Simulation summary

[DD-RSH-CAM] normal spinel Al2MgO4, tantalum-on-magnesium substitution (TaMg) (remark: spin-orbit coupling matters here, and is left out; less sure for a partly filled d or f shell; a charge may not be stable; the host's gap may be too wide): (-/0) level relative to the valence band maximum = 8.46 eV, (-/0) level's depth below the conduction band minimum = 0.77 eV, (2-/-) level relative to the valence band maximum = 8.49 eV, (2-/-) level's depth below the conduction band minimum = 0.75 eV
[PBEsol at r2SCAN's lattice] rutile (TiO2), complex of hydrogen in an interstitial position and a gallium-on-titanium substitution (H_i–Ga_Ti), charge 0, C1 symmetry, local vibrational mode: the 2nd highest of 2, a bend or wag of H across its bond to O (remark: the perfect host has unstable modes in r2SCAN): harmonic frequency ω = 1017 cm-1
[binary-encounter-Bethe (BEB) theory on G0W0 levels//ωB97X-D3(BJ)] gaseous GaH2(hmds), name: (bis(trimethylsilyl)amido)dihydridogallium (remark: not checked against measurements): Maxwellian-averaged ionization rate coefficient at an electron temperature of 2 eV = 7.3e-16 m³/s, Maxwellian-averaged ionization rate coefficient at an electron temperature of 3 eV = 6.4e-15 m³/s, Maxwellian-averaged ionization rate coefficient at an electron temperature of 5 eV = 4.3e-14 m³/s, Maxwellian-averaged ionization rate coefficient at an electron temperature of 10 eV = 2.3e-13 m³/s
[r2SCAN + SOC + Boltzmann transport] InNi2Lu2 [No. 65], with b the longer of the a and b axes (remark: the same calculation in r2SCAN missed its lab check): a-axis electron mean free path at 295 K, ρλ/ρ_ph = 9.10 nm, b-axis electron mean free path at 295 K, ρλ/ρ_ph = 8.37 nm, electron mean free path λ along c at 295 K, from the ρλ product and the phonon-limited resistivity = 8.87 nm, current-weighted electron mean free path along the a axis at 295 K = 9.86 nm, electron mean free path along [010], weighted by contribution to the current, at 295 K = 8.80 nm, λ_e along c (current-weighted, T = 295 K) = 9.60 nm
[G0W0@ωB97X-D3(BJ)//ωB97X-D3(BJ)] gaseous c-C3F6O, name: hexafluoropropylene oxide (remark: not checked against measurements): binding energy of occupied level 10, counted from the highest, with levels of like energy grouped = 20.3 eV, binding energy of occupied level 11, counted from the highest, with levels of like energy grouped = 21.1 eV, binding energy of occupied level 12, counted from the highest, with levels of like energy grouped = 21.6 eV, binding energy of occupied level 13, counted from the highest, with levels of like energy grouped = 21.9 eV, binding energy of occupied level 14, counted from the highest, with levels of like energy grouped = 23.3 eV, binding energy of occupied level 15, counted from the highest, with levels of like energy grouped = 24.1 eV
[HSE] stibnite Sb2S3, oxygen in an interstitial position (O_i): shortest O–S bond length, q = +4 = 1.49 angstrom, shortest O–S bond length, q = 0 = 1.60 angstrom, shortest O–Sb bond length, q = -2 = 2.07 angstrom
[r2SCAN+rVV10] hexagonal wurtzite Al0.67Sc0.33N(0001) slab between the Ti-terminated (111) surfaces of two TiN electrodes shorted together, 8 cation planes thick, ordered alloy with zigzag chains of the rarer cation, rock-salt TiN strained to fit the film, abrupt single-domain model, with 1/3 H added for each outermost cation at its top interface, polarized toward the top interface, at the interface that the polarization points toward (remark: not checked against measurements; the electrode is strained by up to 5.6%): surface density of contacts between the film's Al and the electrode's Ti = 21.7 per nm², d_min(Al_film–Ti_electrode) = 3.06 angstrom, interatomic distance averaged over Al(film)···Ti(electrode) contacts = 3.10 angstrom
[r²SCAN] regular Si atom (as a self-trapping site) near the interface of HfO2/SiO2 on Si(001), SiO2 on the top face of Si(001), site bonded to 4 O in the amorphous SiO2, 2.4 Å from interface 1 (remark: one site in one model; shallow levels aren't counted): single stable charge state over the full range of E_F in the Si gap = 0.00 e
[r2SCAN+rVV10 with HSE06 band edges] rocksalt PbSe [No. 225], aluminum in an interstitial position (Al_i) (remark: a further charge may be stable; a lower state may be missing; this method missed its lab check): q_max (stable charge states) = 3 e, minimum stable charge state = 0.00 e
[r2SCAN ΔSCF on r2SCAN+rVV10 geometries] hydroxylated hexagonal La2O3(0001) surface at a coverage of 10.0 OH nm⁻², Si atom (in Cl3Si; bonded to 3 Cl, and to O of the surface) of reacted SiCl4 (split into Cl3Si (on O) and Cl (on La)), surface concentration Γ = 0.83 nm⁻² (remark: not checked against measurements; one of several forms of this termination; the surface is metastable, as it has a lower form; other products may be lower): Si 2p3/2 initial-state shift vs. Si bound to 4 Cl in SiCl4(g) = -2.55 eV
[CCSD(T)//ωB97X-D3(BJ)] the gas-phase ligand exchange RuF5 + SiH(CH3)3 → RuHF4 + SiF(CH3)3 (remark: not checked against measurements): enthalpy change of the reaction at 298 K = -254.7 kJ mol⁻¹
[HSE06 ΔSCF] amorphous Al2O3 on amorphous InGa3Zn2O8, Ga atom (bonded to 4 O at 1.92 to 2.09 Å and 1 Zn at 2.56 Å; 1.6 Å from the defect's centre; 5.4 Å into the amorphous InGa3Zn2O8 from the interface) at an O vacancy (charge 0; 6.5 Å into the amorphous InGa3Zn2O8 from the interface) in a stack (remark: atoms' shifts narrowly missed their lab check; one small model of the interface): E_B − ⟨E_B⟩ for Ga 2p (average taken inside the amorphous InGa3Zn2O8 without the defect) = -0.68 eV
[transition-state theory on PBEsol with r2SCAN+rVV10's prefactor] lone Au atom adsorbed on Cu(110) with both in-plane lattice constants expanded by 1.5% (remark: not checked against measurements): surface-diffusion hop rate per path, lowest-barrier direction, 25 °C = 220000 s⁻¹, surface-diffusion hop rate per path, lowest-barrier direction, 100 °C = 5.2e+06 s⁻¹, surface-diffusion hop rate per path, lowest-barrier direction, 250 °C = 1.9e+08 s⁻¹, surface-diffusion hop rate per path, lowest-barrier direction, 400 °C = 1.4e+09 s⁻¹
[binary-encounter-Bethe (BEB) theory on G0W0 levels//ωB97X-D3(BJ)] gaseous Ge(vinyl), name: vinylgermanium (remark: not checked against measurements): electron-impact TICS at 8 eV = 0.257 Å², electron-impact TICS at 10 eV = 0.817 Å², electron-impact TICS at 12 eV = 1.75 Å², electron-impact TICS at 15 eV = 3.11 Å², electron-impact TICS at 20 eV = 5.27 Å², electron-impact TICS at 30 eV = 7.99 Å²
[r²SCAN] RuSi [Pm-3m], Br trapped at a vacancy of Si, Br next to 8 Ru and 6 Si (remark: not checked against measurements; the small cell strains the interstitial, raising its energy): E_b of interstitial Br to the vacancy (no ZPE, E_b > 0 for attraction) = 5.77 eV, interstitial Br–vacancy binding energy including zero-point energy (positive = attractive) = 5.78 eV
[ωB97X-D3(BJ)] gas-phase addition of H2S to RuOF4 to form Ru(OH)(SH)F4 (remark: spin-contaminated): ΔS_act at 298 K and 1 bar (triplet PES, separated reactants as reference) = -130.1 J/(mol K), zero-point vibrational energy (ZPVE) contribution to the enthalpy of activation from the isolated reactants on the triplet surface = -4.3 kJ mol⁻¹
[PBEsol ΔSCF on HSE06 geometries] SiO2/Si(111), O atom (bonded to 2 Si at 1.62 to 1.66 Å with an angle of 135°; 3.5 Å from the defect's centre; 0.5 Å into the amorphous SiO2 from the interface) at a Si dangling bond (backed by three Si, a centre of the Pb family) (charge -1; 0.7 Å into the Si from the interface) in a stack (remark: atoms' shifts narrowly missed their lab check; one small model of the interface): E_B − ⟨E_B⟩ for O 1s (average taken inside the amorphous SiO2 without the defect) = -1.49 eV, O 1s binding energy shift due to initial-state effects, relative to the line averaged over the interior of the amorphous SiO2 before the defect is introduced = -0.30 eV, final-state shift ΔE_FS(O 1s) vs. the mean line inside a-SiO2 without the defect = -1.19 eV
[r²SCAN] amorphous In-Ga-Zn oxide (In:Ga:Zn = 3:1:2), O atom (bonded to 4 In; 2.72 Å from the defect) at interstitial H (charge -1; as H on metal; nearest metals Zn at 1.7 Å, In at 1.8 Å, In at 2.8 Å, In at 2.8 Å and Ga at 3.4 Å) (remark: not checked against measurements; a learned potential made the glass; usually not the lowest form at this charge; without the cell's charged background, about 0.2 eV higher per unit of positive charge; with the core hole its sign may differ): initial-state ΔBE(O 1s) vs. the O mean in the defect-free film = -0.08 eV, O 1s binding energy shift without final-state effects, relative to the same atom in the absence of the defect = -0.05 eV
[HSE06 ΔSCF on r2SCAN geometries] amorphous In-Ga oxide (In:Ga = 3:1), In atom (neighbours O at 2.10, 2.10, 2.21, 2.27 and 2.50 Å; H at 1.84 Å; nearest metal Ga at 3.10 Å; 1.84 Å from the defect) at interstitial H (charge -1; as H on metal; nearest metals In at 1.8 Å, In at 2.3 Å, Ga at 2.4 Å, Ga at 2.6 Å and Ga at 2.9 Å) (remark: not checked against measurements; a learned potential made the glass; it may ionize in a larger cell; usually not the lowest form at this charge; without the cell's charged background, about 0.2 eV higher per unit of positive charge): ΔBE(In 3d) relative to the In mean in the defect-free film = -0.68 eV
[CCSD(T)//ωB97X-D3(BJ)] gas-phase electron–CrOF4 collision process yielding the CrOF3⁺ fragment ion, a neutral F atom and 2 free electrons (remark: not checked against measurements; some of this molecule's thresholds have a large triples correction): 0 K thermochemical threshold energy = 12.87 eV
[LAK on r2SCAN geometries] amorphous InGaZnO4, Ga atom (bonded to 5 O; 3.28 Å from the defect) at an O vacancy with one H 3.5 Å away (charge -1; as H on metal; the missing O was bonded to 3 In and 1 Zn; the metals nearest to the vacant site are Zn at 1.5 Å, Zn at 1.7 Å, Zn at 1.8 Å, Zn at 2.4 Å and Zn at 3.2 Å) (remark: such values missed their lab check; a learned potential made the glass; metals trap two of the electrons, and in HSE06 such forms are almost never as stable as charge +1; includes a lasting rearrangement of the glass): ⁷¹Ga quadrupolar coupling constant C_Q = -19.3 MHz
[r²SCAN] an extra Br atom in amorphous Ta36Si14N50, mean over cells (remark: not checked against measurements; one hop may have a higher saddle; an unconverged hop may be higher; leaves out a cell with no converged saddle; a learned potential made the glass): zero-point vibrational energy correction to the activation energy of permeation, with respect to Br2 gas = 0.02 eV
[r²SCAN] HfZrO4 [Pc], Ta on Hf's site, net spin 1 μB at charge -2 and 0 μB at charge -3 (remark: one charge is never the lowest (negative U); a lower electronic state was found; such energies were too low in their lab check): vertical photoionization energy for electron emission from charge state -3 = 1.24 eV
[r2SCAN with HSE06 band edges] HfO2 [P42/nmc], interstitial C, in the growth that favours it most, with chemical potentials relative to the elements of 0 eV for C (remark: a lower state may be missing; not checked against measurements): E_form at the VBM (q = -2) = 12.91 eV